Computed values

formula, space group, case, theory, remark, result
CGeSi2, #42, "(100)-oriented surface, thickness t = 5.2 Å", r²SCAN, -, mean distance to the nearest neighbour 1.899 Å; distance between the film's outermost nuclei 4.101 Å; shortest distance between two atoms 1.789 Å
CuSb2Y, #129, "(100)-oriented surface, thickness t = 8.5 Å", r²SCAN, -, mean distance to the nearest neighbour 2.756 Å; distance between the film's outermost nuclei 6.830 Å; shortest distance between two atoms 2.526 Å
F4LiMn, #14, "(010)-oriented surface, thickness t = 4.6 Å", HSE06, -, mean distance to the nearest neighbour 1.830 Å; distance between the film's outermost nuclei 4.201 Å; shortest distance between two atoms 1.808 Å
AlPt5, #123, "(110)-oriented surface, thickness t = 3.9 Å", r²SCAN, -, mean distance to the nearest neighbour 2.575 Å; distance between the film's outermost nuclei 2.287 Å; shortest distance between two atoms 2.512 Å
BeCu2I4, #121, "(101)-oriented surface, thickness t = 5.3 Å", HSE06, -, mean distance to the nearest neighbour 2.446 Å; distance between the film's outermost nuclei 3.832 Å; shortest distance between two atoms 2.377 Å
AgCu3Pd2, -, "(101)-oriented film, approx. thickness: 8 Å, orientation: {310} (parent cubic basis), substitution: Ni for outermost Cu", PBEsol, -, mean distance to the nearest neighbour 2.526 Å; height between the outermost atoms 7.274 Å; distance from a replaced site to the nearest atom of the rest of the film 2.438 Å
molybdenum(VI) dichloride dioxide (MoO2Cl2), #9, "freestanding sheet, 1-layer", r2SCAN+rVV10, -, mean distance to the nearest neighbour 1.949 Å; height between the outermost atoms 4.471 Å; lattice constant a 3.927 Å; lattice constant b 7.720 Å
Ti2GaSi3, Amm2, "(010) surface, 7.1 Å film", r²SCAN, -, mean distance to the nearest neighbour 2.520 Å; distance between the film's outermost nuclei 5.701 Å; shortest distance between two atoms 2.432 Å
SbTeY2, #166, "(11-20)-oriented surface, thickness t = 8.6 Å", r²SCAN, -, mean distance to the nearest neighbour 3.018 Å; distance between the film's outermost nuclei 7.050 Å; shortest distance between two atoms 2.938 Å
Ti4Ru5Ge, P4/mmm, "(110) surface, 8.6 Å film", r²SCAN, -, mean distance to the nearest neighbour 2.556 Å; distance between the film's outermost nuclei 7.068 Å; shortest distance between two atoms 2.468 Å
RhTaO4, P2/c, "(001) surface, 10.2 Å film", HSE06, -, mean distance to the nearest neighbour 1.912 Å; distance between the film's outermost nuclei 9.309 Å; shortest distance between two atoms 1.830 Å
PoSe3, #229, "(001)-oriented surface, thickness t = 11.7 Å", r²SCAN, "doubtful: the k-mesh, or the interpolation on it, may be too coarse", mean distance to the nearest neighbour 2.825 Å; distance between the film's outermost nuclei 9.680 Å; shortest distance between two atoms 2.583 Å
Pb2SeSnTe2, #156, "(11-20)-oriented surface, thickness t = 6.7 Å", HSE06, -, mean distance to the nearest neighbour 2.844 Å; distance between the film's outermost nuclei 4.591 Å; shortest distance between two atoms 2.524 Å
SnGe2SeTe2, Cm, "(010) surface, 4.2 Å film", PBEsol, "doubtful: the k-mesh, or the interpolation on it, may be too coarse", mean distance to the nearest neighbour 2.775 Å; distance between the film's outermost nuclei 2.482 Å; shortest distance between two atoms 2.749 Å
HgPt, #123, "(110)-oriented surface, thickness t = 12.6 Å", r²SCAN, -, mean distance to the nearest neighbour 2.827 Å; distance between the film's outermost nuclei 11.15 Å; shortest distance between two atoms 2.732 Å
Al4MoTi, -, "(001)-oriented film, film thickness ca. 12 Å, Miller indices {001} in the underlying tetragonal lattice, Nb substitution at the outermost Ti positions", PBEsol, -, mean distance to the nearest neighbour 2.660 Å; height between the outermost atoms 10.41 Å; distance from a replaced site to the nearest atom of the rest of the film 2.630 Å
AuCu2Pd2, -, "(001)-oriented film, film thickness ca. 9 Å, Miller indices {110} in the underlying tetragonal lattice, Ni substitution at the outermost Pd positions", PBEsol, -, mean distance to the nearest neighbour 2.443 Å; height between the outermost atoms 6.887 Å; distance from a replaced site to the nearest atom of the rest of the film 2.328 Å
V4AlC2P, P-6m2, "(11-20) surface, 7.4 Å film", r²SCAN, -, mean distance to the nearest neighbour 2.096 Å; distance between the film's outermost nuclei 6.783 Å; shortest distance between two atoms 1.916 Å
AgCa3Ga3Sn2, #189, "(10-10)-oriented surface, thickness t = 12.5 Å", r²SCAN, -, mean distance to the nearest neighbour 2.867 Å; distance between the film's outermost nuclei 11.24 Å; shortest distance between two atoms 2.765 Å
Sn4GeTe5, R-3m, "(11-20) surface, 8.8 Å film", PBEsol, -, mean distance to the nearest neighbour 2.912 Å; distance between the film's outermost nuclei 6.846 Å; shortest distance between two atoms 2.774 Å
Ag3Te, #194, "(0001)-oriented surface, thickness t = 9.5 Å", r²SCAN, -, mean distance to the nearest neighbour 2.891 Å; distance between the film's outermost nuclei 7.040 Å; shortest distance between two atoms 2.832 Å
Al8Ru, -, "(100)-oriented film, approx. thickness: 13 Å, orientation: {110} (parent cubic basis), substitution: Ga for outermost Al", PBEsol, -, mean distance to the nearest neighbour 2.670 Å; height between the outermost atoms 11.15 Å; distance from a replaced site to the nearest atom of the rest of the film 2.688 Å
IrCu, P4/nmm, "(001) surface, 14.0 Å film", r²SCAN, -, mean distance to the nearest neighbour 2.560 Å; distance between the film's outermost nuclei 12.14 Å; shortest distance between two atoms 2.508 Å
Mn2Ga5, P4/mbm, "(100) surface, 8.7 Å film", PBEsol, -, mean distance to the nearest neighbour 2.548 Å; distance between the film's outermost nuclei 8.117 Å; shortest distance between two atoms 2.513 Å
CuNi2Sb, -, "(110)-oriented film, thickness of about 10 Å, with substitution of the outermost Cu by Au", PBEsol, -, mean distance to the nearest neighbour 2.501 Å; height between the outermost atoms 9.000 Å; distance from a replaced site to the nearest atom of the rest of the film 2.661 Å
Sr3As2, Immm, "(010) surface, 6.0 Å film", HSE06, -, mean distance to the nearest neighbour 3.014 Å; distance between the film's outermost nuclei 3.145 Å; shortest distance between two atoms 2.978 Å
MoRuVW, #216, "(110)-oriented surface, thickness t = 4.3 Å", r²SCAN, -, mean distance to the nearest neighbour 2.469 Å; distance between the film's outermost nuclei 2.138 Å; shortest distance between two atoms 2.454 Å
IrNdP, #109, "(110)-oriented surface, thickness t = 4.3 Å", PBEsol, -, mean distance to the nearest neighbour 2.423 Å; distance between the film's outermost nuclei 2.946 Å; shortest distance between two atoms 2.202 Å
L10 VIr, P4/mmm, "(101) surface, 4.4 Å film", r²SCAN, -, mean distance to the nearest neighbour 2.503 Å; distance between the film's outermost nuclei 2.339 Å; shortest distance between two atoms 2.503 Å
Al4Ir2NiRu, #99, "(110)-oriented surface, thickness t = 6.3 Å", r²SCAN, -, mean distance to the nearest neighbour 2.513 Å; distance between the film's outermost nuclei 4.426 Å; shortest distance between two atoms 2.390 Å
Al2Cu4Zr3, #12, "(100)-oriented surface, thickness t = 8.7 Å", r²SCAN, -, mean distance to the nearest neighbour 2.531 Å; distance between the film's outermost nuclei 6.939 Å; shortest distance between two atoms 2.437 Å
AgAl2Ni, #123, "(110)-oriented surface, thickness t = 8.2 Å", r²SCAN, -, mean distance to the nearest neighbour 2.516 Å; distance between the film's outermost nuclei 6.290 Å; shortest distance between two atoms 2.367 Å